r2SCAN run on AlTiB4 (Immm, no. 71) finished: magnitude of e²qQ/h at the Al site = 4.51 MHz, maximum aluminum nuclear quadrupole resonance (NQR) frequency = 1.25 MHz, principal component of the electric field gradient at the boron site = 0.97 ×10²¹ V/m², EFG asymmetry (B) = 0.23, magnitude of e²qQ/h at the B site = 0.953 MHz, maximum boron nuclear quadrupole resonance (NQR) frequency = 0.481 MHz
r2SCAN run on Cu2LuNaP2 (P-3m1, no. 164) finished: magnitude of e²qQ/h at the Lu site = 45.3 MHz, maximum lutetium nuclear quadrupole resonance (NQR) frequency = 9.71 MHz, principal component of the electric field gradient at the copper site = 9.34 ×10²¹ V/m², EFG asymmetry (Cu) = 0.00, magnitude of e²qQ/h at the Cu site = 49.7 MHz, maximum copper nuclear quadrupole resonance (NQR) frequency = 24.9 MHz
r2SCAN run on Ca2Mn2C2N (C2/m) finished: magnitude of e²qQ/h at the N site = 0.491 MHz, maximum nitrogen nuclear quadrupole resonance (NQR) frequency = 0.454 MHz
r2SCAN run on GaNbMn2 (P4/mmm, no. 123) finished: magnitude of e²qQ/h at the Nb site = 36.7 MHz, maximum niobium nuclear quadrupole resonance (NQR) frequency = 6.11 MHz, principal component of the electric field gradient at the gallium site = 4.86 ×10²¹ V/m², EFG asymmetry (Ga) = 0.00, magnitude of e²qQ/h at the Ga site = 20.1 MHz, maximum gallium nuclear quadrupole resonance (NQR) frequency = 10.0 MHz
r2SCAN run on PaBiSrO2 (I4mm, no. 107) finished: magnitude of e²qQ/h at the Bi site = 195 MHz, maximum bismuth nuclear quadrupole resonance (NQR) frequency = 32.5 MHz, principal component of the electric field gradient at the oxygen site = -1.96 ×10²¹ V/m², EFG asymmetry (O) = 0.15, magnitude of e²qQ/h at the O site = 1.21 MHz, maximum oxygen nuclear quadrupole resonance (NQR) frequency = 0.362 MHz
r²SCAN+rVV10 run on C8H16N2O2 (P2_1/c, no. 14) finished: magnitude of e²qQ/h at the N site = 4.51 MHz, maximum nitrogen nuclear quadrupole resonance (NQR) frequency = 4.45 MHz
r2SCAN run on wurtzite-derived Mg2SbN3 finished: magnitude of e²qQ/h at the Sb site = 211 MHz, maximum antimony nuclear quadrupole resonance (NQR) frequency = 58.1 MHz
r2SCAN run on La3MnInS7 (P63) finished: magnitude of e²qQ/h at the Mn site = 3.26 MHz, maximum manganese nuclear quadrupole resonance (NQR) frequency = 0.979 MHz, principal component of the electric field gradient at the indium site = -2.95 ×10²¹ V/m², EFG asymmetry (In) = 0.00, magnitude of e²qQ/h at the In site = 55.1 MHz, maximum indium nuclear quadrupole resonance (NQR) frequency = 9.18 MHz
r²SCAN+rVV10 run on InAsS3 (Cmc2_1, no. 36) finished: magnitude of e²qQ/h at the As site = 58.8 MHz, maximum arsenic nuclear quadrupole resonance (NQR) frequency = 30.0 MHz
r²SCAN+rVV10 run on AuPtBa2N (P4/mmm, no. 123) finished: magnitude of e²qQ/h at the N site = 0.222 MHz, maximum nitrogen nuclear quadrupole resonance (NQR) frequency = 0.167 MHz
r²SCAN+rVV10 run on MgCaCs2Sb2 (P-4m2, no. 115) finished: magnitude of e²qQ/h at the Ca site = 0.945 MHz, maximum calcium nuclear quadrupole resonance (NQR) frequency = 0.203 MHz, principal component of the electric field gradient at the magnesium site = 0.77 ×10²¹ V/m², EFG asymmetry (Mg) = 0.00, magnitude of e²qQ/h at the Mg site = 3.72 MHz, maximum magnesium nuclear quadrupole resonance (NQR) frequency = 1.12 MHz
r2SCAN run on Sn2Ag2Sr2Ba (R-3m, no. 166) finished: magnitude of e²qQ/h at the Sr site = 22.3 MHz, maximum strontium nuclear quadrupole resonance (NQR) frequency = 3.72 MHz, principal component of the electric field gradient at the silver site = 15.7 ×10²¹ V/m², EFG asymmetry (Ag) = 0.00, principal component of the electric field gradient at the tin site = 0.13 ×10²¹ V/m², EFG asymmetry (Sn) = 0.00